## five-coordinate site of α-AlF3(01-12), ligand transfer F* + HBr → Br* + HF, which hands Br to a top Al atom (originally bonded to 5 F), 1.92 nm^2 surface supercell
r2SCAN+rVV10 results
remark: the ligand ends on another atom
Br-Al distance in the product between the atoms that were meant to bond: 3.90 Å